Q: What does PBEsol give for the (105) face of Ni3YP3 in I4/mmm (spin-unpolarized)?
A: The surface energy σ is 1.27 J m-2.

Task: estimate the r²SCAN result for the (112) face of CoNbP in Pnma.
Answer: surface energy σ 2.09 J m-2

Task: estimate the r²SCAN result for the (0001) face of TiAlBiCaO6 in R3.
Answer: surface energy σ 1.23 J m-2

Q: What does r²SCAN give for the (110) face of TaRaO3 in Pm-3m?
A: The surface energy σ is 1.26 J m-2.

Q: What does r2SCAN+rVV10 give for the (101) face of AcSCl in Pnma?
A: The surface energy σ is 0.65 J m-2.

Task: estimate the r²SCAN result for the (001) surface of Cu11As in P4/mmm.
Answer: surface energy σ 1.00 J m-2

Q: What does r²SCAN give for the (-112) face of GaMg2Lu3Ge2O12 in P1?
A: The surface energy σ is 1.53 J m-2.

Q: What does r2SCAN+rVV10 give for the (01-13) face of Cd2Sr4As2Se3 in P-3m1 (remark: perhaps lowered by a distortion)?
A: The surface energy σ is 0.88 J m-2.

Q: What does r²SCAN give for the (101) face of Au2Pd in Immm?
A: The surface energy σ is 1.08 J m-2.

Q: What does r²SCAN give for the (401) face of Al2ZnAs2Te in C222_1?
A: The surface energy σ is 0.70 J m-2.

Task: estimate the r²SCAN result for the (0001) surface of Ca3Ni3Au2 in R-3m (no spin).
Answer: surface energy σ 0.85 J m-2

Q: What does r²SCAN give for the (10-10) face of Ni6ZrSc in P-6m2?
A: The surface energy σ is 2.14 J m-2.

Task: estimate the r²SCAN result for the (010) face of Mn8VSi2B9 in Cmcm.
Answer: surface energy σ 1.80 J m-2

Task: estimate the r²SCAN result for the (112) face of Ir2TaZrGeSb in P-4m2.
Answer: surface energy σ 2.12 J m-2

Task: estimate the r2SCAN+rVV10 result for the (01-12) surface of CdTe3 in P-3m1 (remark: perhaps lowered by a distortion).
Answer: surface energy σ 0.08 J m-2

Task: estimate the r2SCAN+rVV10 result for the (110) surface of La32NTe23 in I-4 (remark: perhaps lowered by a distortion).
Answer: surface energy σ 0.89 J m-2

Q: What does r²SCAN give for the (510) face of Sn2Hf3O8 in P2_1/c?
A: The surface energy σ is 1.14 J m-2.

Task: estimate the r²SCAN result for the (110) face of Zn3Sr4Si3O13 in P-43n (remark: may be polar).
Answer: surface energy σ 1.25 J m-2

Task: estimate the r²SCAN result for the (100) face of Al6ZnOs4Si in C2 (remark: may be polar).
Answer: surface energy σ 2.15 J m-2

Q: What does r2SCAN+rVV10 give for the (103) face of W5Y2O2 in I4/mmm?
A: The surface energy σ is 2.86 J m-2.

Task: estimate the r²SCAN result for the (111) face of Mg16Sb8N23F in P1.
Answer: surface energy σ 1.35 J m-2

Q: What does r2SCAN+D4 give for the (0001) face of Hf3C2Te2 in R-3m?
A: The surface energy σ is 0.15 J m-2.

Task: estimate the r²SCAN result for the (021) face of PtCuKS3 in Cmcm.
Answer: surface energy σ 0.33 J m-2

Q: What does r2SCAN+rVV10 give for the (101) face of BiTbTe in P4/nmm?
A: The surface energy σ is 0.72 J m-2.